Calculated properties

amorphous Ga2O3, one Kr atom, at one cell's lowest site, centred 2.58 Å from the nearest atom of the undisturbed glass, closest contact Kr to O 2.89 Å, at rest
functional: r²SCAN+rVV10
remark: a learned potential made the glass
harmonic wavenumber of the guest with the glass held still (highest mode): 130 cm-1
harmonic wavenumber of the guest with the glass held still (2nd highest mode): 120 cm-1
harmonic wavenumber of the guest with the glass held still (3rd highest mode): 80 cm-1

tetragonal (P42/nmc) Hf0.5Zr0.5O2 with Ba on 3.12% of the cation sites and compensating vacancies on 1.56% of the O sites, clamped to the polar phase's (111) plane at -3% biaxial strain, in its own lowest orientation, one quasi-random Zr16Hf15BaO63 cell
functional: HSE06 on r²SCAN+rVV10 geometries
remark: not checked against measurements; the tetragonal cell is distorted, and is tetragonal only on average
highest filled level relative to the polar Pca21 film's (aligned at the anions): -0.08 eV
lowest empty level relative to the polar Pca21 film's (aligned at the anions): 0.16 eV

InAlP2 (P-4m2) with Sn on 6.25% of the In sites (6.8×10²⁰ cm⁻³), ordered alloy, periodic array of neutral dopants, at the undoped r2SCAN lattice, no spin-orbit coupling
functional: TASK on r²SCAN geometries
remark: not checked against measurements; the band edge that is followed isn't the host's outermost in this method; its carriers are neither clearly free nor bound
calculated change in the band gap on doping (between the host-like band edges): -0.038 eV

Si-N bond breaking by acid hydrolysis (H3O⁺ in water, Si3N4 cluster model Si(NH2)3-NH2), 4 further explicit waters, etchant at 1 mol/L, associative path
functional: ωB97M-V/C-PCM//B3LYP-D4
remark: this method missed its lab check; a structure keeps a stray imaginary mode
Gibbs energy of the first intermediate relative to the separated reactants (adduct, 25 °C): -28.4 kJ/mol

Mo3 Si1 (space group Pm-3n, No. 223), interstitial nitrogen diffusion
functional: RPBE on rescaled r²SCAN geometries
remark: not checked against measurements
migration barrier for diffusion in three dimensions (without zero-point energy): 0.65 eV
migration barrier for diffusion in three dimensions (with zero-point energy from r2SCAN): 0.62 eV

aqueous conversion of [Ba(C3H2O4)(H2O)8] (tricapped trigonal prismatic, singlet, ligand bound by 1 carboxyl O) to [Ba(C3H2O4)(H2O)6] (dodecahedral, singlet, ligand bound by 2 carboxyl O), balanced by liquid water; ligand, in any protonation state: malonate
functional: LC-ωPBE-D3(BJ)/SMD//B3LYP-D4 with no outer waters
remark: not checked against measurements
standard Gibbs energy change at 25 °C: -23.2 kJ/mol

A-La2O3, nickel incorporated on the lanthanum sublattice (Ni_La), charge +1, spin 2, about Cs symmetry, nucleus: O with 5 La at 2.67 to 2.81 Å and 4 O at 2.96 to 3.03 Å, 3.34 Å from the atom with the most spin
functional: DD-PBE0 on HSE06 geometries
remark: a lower, rearranged state exists
isotropic ¹⁷O hyperfine coupling a: -9.82 MHz
axial ¹⁷O hyperfine coupling b (A∥ = a + 2b): -31.4 MHz
quadrupole coupling eQVzz/h of ¹⁷O: -15.6 MHz
net spin on the atom (in its Voronoi cell): 0.868 electrons

Si2H6 adsorbed on the Si-terminated HfSi(210) surface (b < c < a)
functional: RPBE//rev-vdW-DF2
remark: the same calculation in rev-vdW-DF2 missed its lab check on binding energies; an adsorbate has partly split
harmonic free energy of adsorption at 10 Pa (200 °C): 0.34 eV
harmonic free energy of adsorption at 10 Pa (300 °C): 0.62 eV
harmonic free energy of adsorption at 10 Pa (400 °C): 0.89 eV

reaction Ru(C6H6)(chd)* → Ru(cyclo[CH2CHCHCHCHCH])(C6H6)* + H* on Ru(10-15) precovered with 5.9 O per nm², 1.69 nm² cell, chd: 1,3-cyclohexadiene
functional: harmonic transition-state theory on optB88-vdW//rev-vdW-DF2
remark: the same calculation in rev-vdW-DF2 missed its lab check on clean surfaces' barriers; the layer rearranges into a higher form than its reference, and a lower one may exist; an adsorbate's ring lies on the surface, and has nearly left its metal; the barrier may be far too high, as the path may not begin at the reactant's lowest pose; the search may have missed a lower arrangement of the layer; the barrier may be too low, as DFT didn't follow the whole path; may be too fast, as any rise to the separated fragments isn't counted
log10 of the forward rate constant in s⁻¹ (200 °C): 9.3
log10 of the forward rate constant in s⁻¹ (300 °C): 10.1
log10 of the forward rate constant in s⁻¹ (400 °C): 10.7

In-Ga-Zn oxide (amorphous, 1:3:6 metal atomic ratio), O atom (neighbours Ga at 1.80 Å (which has 4 O), Zn at 1.89 Å (4 O), Zn at 1.95 Å (4 O)), defect-free, quenched sample 8, 1 eV broadening, energy scale calibrated to ZnO's measured peak
functional: r²SCAN with a full core hole
remark: not checked against measurements; a learned potential made the glass
peak cross-section of the O K-edge absorption (1st of 5 peaks): 1.04 Mb
peak cross-section of the O K-edge absorption (2nd of 5 peaks): 0.93 Mb
peak cross-section of the O K-edge absorption (3rd of 5 peaks): 0.57 Mb
peak cross-section of the O K-edge absorption (4th of 5 peaks): 0.43 Mb
peak cross-section of the O K-edge absorption (5th of 5 peaks): 0.43 Mb

wurtzite-type ZnO containing Sc at 12.5% of cation sites and charge-balancing cation vacancies at 6.25% of cation sites, stress-free, one quasi-random Zn39Sc6O48 cell
functional: r²SCAN+rVV10
remark: not checked against measurements
static permittivity perpendicular to c (at fixed strain): 8.63
static permittivity along c (at fixed strain): 11.33

4H-SiC, platinum incorporated on the silicon sublattice (Pt_Si), 4H polytype, charge 0, spin 1, on the hexagonal site of Si, about Cs symmetry, nucleus: Pt with 4 C at 2.03 to 2.09 Å, part of the defect and with the most spin
functional: PBEsol on HSE06 geometries
remark: the ground state is unsure
net spin on the atom (in its Voronoi cell): 0.584 electrons

perovskite BaZrO3 with 2 Er for Zr and 1 O vacancy in 8 formula units, lowest arrangement found, stress-free, space group Pmm2, pseudocubic axes a ≤ b ≤ c
functional: PBEsol on r²SCAN+rVV10 geometries
remark: not checked against measurements
mean Born effective charge of Ba along a: 2.78 e
mean Born effective charge of Ba along b: 2.64 e
mean Born effective charge of Ba along c: 2.72 e
mean Born effective charge of Zr along a: 6.02 e
mean Born effective charge of Zr along b: 5.78 e
mean Born effective charge of Zr along c: 5.78 e

α-quartz SiO2(0001) with 9.7 geminal silanols per nm², after 6.3 exchanges per nm² of OH for F, one impact of a neutral 50 eV Ar atom, incident along the normal, on a line that passes 0.42 Å from F at the top and 1.70 Å from H 0.1 Å below the top, slab at 0 K, depths below the host's highest atom, negative above it
functional: r²SCAN molecular dynamics
remark: the total energy wasn't well conserved; one trajectory, not a mean
gain in potential energy (at 29.4 fs): 9.75 eV
gain in potential energy (at 39.9 fs): 16.98 eV
gain in potential energy (at 95.5 fs): 30.83 eV
gain in potential energy (at 131.1 fs): 31.23 eV
gain in potential energy (at 157.7 fs): 25.57 eV
gain in potential energy (at 210.6 fs): 21.97 eV

Mo interstitial in a-Ta3N5, charge 0, mean over cells' lowest sites
functional: r²SCAN+rVV10 on r²SCAN geometries
remark: not checked against measurements; a learned potential made the glass; charge or spin leaves the guest in some cells
solution energy (against bulk Mo): -0.54 eV
solution energy (against a free Mo atom): -6.53 eV

diamond-cubic Ge (space group Fd-3m), N on Ge's site next to interstitial O, at the measured lattice, charge +1, Cs symmetry, atom: the defect's O, with 2 Ge as neighbours
functional: r²SCAN
single-atom (Einstein) wavenumber (stiffest axis, with all other atoms held): 810 cm-1
single-atom (Einstein) wavenumber (middle axis, with all other atoms held): 339 cm-1
single-atom (Einstein) wavenumber (softest axis, with all other atoms held): 122 cm-1

bcc Fe (space group Im-3m, No. 229), substitutional rhodium impurity (Rh_Fe)
functional: RPBE
remark: this method missed its lab check
isotropic principal value of the elastic dipole (positive if it expands the crystal): 7.1 eV

polar orthorhombic HfO2 (space group Pca21, No. 29), aluminum-aluminum pair (Al_Hf–Al_Hf), charge -1, spin 1/2, about C1 symmetry, nucleus: Hf with 7 O at 2.05 to 2.31 Å, 3.56 Å from the atom with the most spin
functional: PBEsol on HSE06 geometries
remark: this charge is never the stable one; the electron may be partly the host's own; the isotropic part lacks core polarization
isotropic ¹⁷⁷Hf hyperfine coupling a: -9.00 MHz
axial ¹⁷⁷Hf hyperfine coupling b (A∥ = a + 2b): 0.46 MHz

ZnS (space group F-43m), Cl on S's site at the perfect screw dislocation, Burgers vector 1/2⟨110⟩, line along ⟨110⟩, core structure: shuffle set, in the middle of a six-membered ring, one defect per 15.2 Å of line
functional: r²SCAN
remark: not checked against measurements
transition level above the bulk valence band (+1/-1, at the core): 2.32 eV

amorphous In-Ga-Zn oxide (In:Ga:Zn = 1:4:1), O atom (bonded to 3 Ga; 3.69 Å from the defect) at an O vacancy holding two H (charge 0; as two H on metals; the missing O was bonded to 1 In, 1 Ga and 1 Zn; nearest metals Zn at 2.1 Å, Ga at 2.2 Å, In at 2.6 Å, Ga at 2.8 Å and Zn at 3.1 Å)
functional: r²SCAN
remark: such values missed their lab check; a learned potential made the glass
quadrupole coupling C_Q of ¹⁷O: 4.06 MHz
field-gradient asymmetry η: 0.71

transition state of the gas-phase oxidative addition Ir(acac) + CH4 → IrH(acac)(CH3), singlet path, step 2 of 2; acac: acetylacetonate
functional: ωB97X-D3(BJ)
C-H distance (bond that the reaction breaks): 1.33 Å
C-H Mayer bond order (bond that the reaction breaks): 0.46
Ir-C distance (bond that the reaction forms): 2.20 Å
Ir-C Mayer bond order (bond that the reaction forms): 0.57
Ir-H distance (bond that the reaction forms): 1.62 Å
Ir-H Mayer bond order (bond that the reaction forms): 0.57

antipolar orthorhombic (Pbca) HfO2 with Ca on 6.25% of the cation sites and W on 6.25% of the cation sites, stress-free, one quasi-random Hf28Ca2W2O64 cell
functional: DFT-LDA
remark: not checked against measurements
energy relative to the polar Pca21 phase: -16.9 meV per formula unit

c-In2O3, titanium-magnesium pair (Ti_In–Mg_In), charge +1, spin 1/2, on the In site with 6 O at a mean 2.18 Å and the In site with 6 O at a mean 2.19 Å, about C1 symmetry, nucleus: Ti with 6 O at 1.93 to 2.06 Å, part of the defect, 1.93 Å from the atom with the most spin
functional: HSE
remark: a lower, rearranged state exists
net spin on the atom (in its Voronoi cell): -0.052 electrons
net s spin on the atom (in its PAW sphere): -0.003 electrons
net p spin on the atom (in its PAW sphere): -0.003 electrons
net d spin on the atom (in its PAW sphere): -0.052 electrons

zinc-blende CdTe (space group F-43m, No. 216), tungsten incorporated on the cadmium sublattice (W_Cd), in its lowest form at each charge
functional: HSE
remark: not checked against measurements
lowest principal value of the elastic dipole (positive if it expands the crystal) (charge +1, Fermi level at the valence band top): -1.8 eV
middle principal value of the elastic dipole (positive if it expands the crystal) (charge +1, Fermi level at the valence band top): -1.8 eV
highest principal value of the elastic dipole (positive if it expands the crystal) (charge +1, Fermi level at the valence band top): 1.5 eV